Calculated properties

Mg₂Zn₂S₃Se in P3m1, trigonal, -1% uniaxial strain along [11-20] by PET-OMat-S (machine-learned potential) -> volume 22.5 Å³/atom